Simulation summary

Measurements on PdAl (phase not stated) find a formation enthalpy of -185 kJ/mol, or -0.958 eV/atom.
Task: estimate the r2SCAN meta-GGA result for B2 PdAl [Pm-3m].
Answer: ΔEf -0.9 eV atom⁻¹

Q: What does r2SCAN meta-GGA give for tetragonal Hf8Sc6N15 [I4/m, #87]?
A: The ΔEf is -2.0 eV atom⁻¹.

Q: What does r2SCAN meta-GGA give for hexagonal Sn4Zr5 [P63/mcm, #193]?
A: The ΔEf is -0.6 eV atom⁻¹.

Task: estimate the r2SCAN meta-GGA result for monoclinic NbHf15Ge16 [Cm, #8].
Answer: ΔEf -0.7 eV atom⁻¹

Q: What does r2SCAN meta-GGA give for monoclinic Ta55Sb8Se10 [C2, #5]?
A: The ΔEf is -0.2 eV atom⁻¹.

Task: estimate the r2SCAN meta-GGA result for hexagonal WTi6O3 [P63/mmc, #194].
Answer: ΔEf -1.7 eV atom⁻¹

Q: What does r2SCAN meta-GGA give for hexagonal Bi2MnZr6 [P-62m, #189]?
A: The ΔEf is -0.3 eV atom⁻¹.

Q: What does r²SCAN+rVV10 give for famatinite-type In0.25Ga0.75N?
A: The ΔEf is -0.5 eV atom⁻¹.

Q: What does r2SCAN meta-GGA give for orthorhombic ordered HfSb0.5As0.5 [Amm2, #38]?
A: The ΔEf is -0.8 eV atom⁻¹.

Task: estimate the r²SCAN+rVV10 result for tetragonal PbAu2Ca6Cs2Sb3 [P4mm, #99].
Answer: ΔEf -0.9 eV atom⁻¹

Task: estimate the r²SCAN+rVV10 result for monoclinic WCrO6 [P21/c, #14].
Answer: ΔEf -2.0 eV atom⁻¹

Q: What does HSE06 hybrid DFT give for trigonal TiCu2BaS4 [P3121, #152]?
A: The ΔEf is -1.3 eV atom⁻¹.

Q: What does optB86b-vdW give for orthorhombic HfTe5 [Cmcm, #63]?
A: The ΔEf is -0.4 eV atom⁻¹.

Task: estimate the r2SCAN meta-GGA result for triclinic OsTi7Ga8O28 [P1, #1].
Answer: ΔEf -2.5 eV atom⁻¹

Q: What does r2SCAN meta-GGA give for AuBi [Cmcm]?
A: The ΔEf is 0.0 eV atom⁻¹.

Task: estimate the HSE06 hybrid DFT result for rhombohedral BaBON [R3c, #161].
Answer: ΔEf -2.0 eV atom⁻¹